{"compound": "3H-decorated Si vacancy near the Si3N4/Si(001) interface", "system": "located in Si, interface 1 at a distance of 3.8 Å", "method": "r2SCAN", "remark": "one site in one model; the same calculation in HSE06 missed its lab check", "energy of the +1/0 charge transition level above the valence-band maximum of silicon [eV]": 0.09, "energy of the 0/-1 charge transition level above the valence-band maximum of silicon [eV]": 0.65}
{"compound": "interstitial H near the interface of nitrided SiO2 on Si(110)", "system": "host a-SiO2, depth from interface 1: 0.5 Å, bonded neighbors: 1 N at q = +1, 1 Si at q = -1", "method": "HSE06", "remark": "one site in one model; one charge is only metastable; the H stays a proton, with its electrons on the stack's own atoms; this method missed its lab check", "energy of the +1/0 charge transition level above the valence-band maximum of silicon [eV]": 1.60, "E_CBM(Si) − ε(+1/0) [eV]": -0.48, "Fermi level above the amorphous SiO2 VBM at which charge states +1 and 0 have equal formation energy [eV]": 5.09, "trap depth below the conduction band of amorphous SiO2, +1/0 transition [eV]": 2.38}
{"compound": "H interstitial near the HfSiO4–Si(001) interface", "system": "0.1 Å into the Si from interface 2, the lower (001) face of Si against HfSiO4, bonded to 1 O at charge +1, bonded to 1 Si at charge -1", "method": "HISS", "remark": "one site in one model; a metastable level in HSE06; its rebonding leaves an atom further out short of a bond; the same calculation in HSE06 missed its lab check", "energy of the +1/0 charge transition level above the valence-band maximum of silicon [eV]": 1.17, "energy of the 0/-1 charge transition level above the valence-band maximum of silicon [eV]": 0.82}
{"compound": "interstitial O near the interface of HfO2 on Si(001)", "system": "0.5 Å into the amorphous HfO2 from interface 1, the upper (001) face of Si against HfO2, bonded to 1 Hf + 2 Si at charge 0, bonded to 1 Hf + 1 Si at charge -2", "method": "TASK", "remark": "one site in one model; one charge is only metastable; includes a wider rearrangement of the stack; its rebonding leaves an atom further out short of a bond; not converged with the cell's size; the same calculation in HSE06 missed its lab check", "energy of the -1/-2 charge transition level above the valence-band maximum of silicon [eV]": -1.06}
{"compound": "V_O near the interfaces of a Hf0.5Zr0.5O2/SiO2 bilayer on Si(001)", "system": "site bound to 3 Hf in a-Hf0.5Zr0.5O2, 1.7 Å away from interface 2, the first between SiO2 and Hf0.5Zr0.5O2", "method": "r2SCAN", "remark": "one site in one model; a metastable level in HSE06; the same calculation in HSE06 missed its lab check", "energy of the +1/0 charge transition level above the valence-band maximum of silicon [eV]": 0.38}
{"compound": "substitutional Ti on the Si site with added H near the Si4O5N2/Si(001) interface", "system": "located in Si, interface 1 at a distance of 3.1 Å", "method": "r2SCAN", "remark": "one site in one model; not checked against measurements", "energy of the 0/-1 charge transition level above the valence-band maximum of silicon [eV]": 0.64}
{"compound": "H interstitial near the Al2O3–Si(001) interface", "system": "0.5 Å into the amorphous Al2O3 from interface 1, the upper (001) face of Si against Al2O3, bonded to 1 O at charge +1, bonded to 1 Al at charge -1", "method": "r2SCAN", "remark": "one site in one model; a metastable level in HSE06; its rebonding leaves an atom further out short of a bond; the same calculation in HSE06 missed its lab check", "energy of the 0/-1 charge transition level above the valence-band maximum of silicon [eV]": 0.71}
{"compound": "near-interface N vacancy in Si2N2O/Si(001)", "system": "0.2 Å deep on the Si side of interface 1, 3 Si bonds at the site", "method": "r2SCAN", "remark": "one site in one model; the defect moves or rebonds away from this site; the same calculation in HSE06 missed its lab check", "energy of the +1/0 charge transition level above the valence-band maximum of silicon [eV]": 0.34}